When orthorhombic VMnLiO4 (#63) is calculated with r²SCAN, with a whole hole, the absorption cross-section at the first O K-edge peak with a full core hole is 0.735 Mb, the position of the lowest-energy peak in the oxygen K-edge X-ray absorption spectrum calculated with a full 1s core hole is 530.73 eV, the energy of the first inflection in the oxygen K-edge XANES in the full core-hole (FCH) approximation is 530.2 eV and the position of the most intense feature in the oxygen K-edge spectrum calculated with a full 1s hole is 532.7 eV.